compound; case; theory; remark; O 1s binding energy shift in the initial-state approximation, relative to the O mean in the pristine film [eV]; O 1s binding energy shift without final-state effects, relative to the same atom in the absence of the defect [eV]
amorphous InGaZnO4 generated with a cooling rate of 270 K/ps; "O atom (bonded to 3 Ga; 3.94 Å from the defect) at interstitial H (charge -1; as a hydroxyl; nearest metals In at 2.6 Å, In at 2.7 Å, Ga at 2.8 Å, In at 2.8 Å and In at 3.0 Å)"; r²SCAN; "not checked against measurements; a learned potential made the glass; metals trap two of the electrons, and in HSE06 such forms are almost never as stable as charge +1; includes a lasting rearrangement of the glass; without the cell's charged background, about 0.2 eV higher per unit of positive charge; with the core hole its sign may differ"; 0.73; -0.02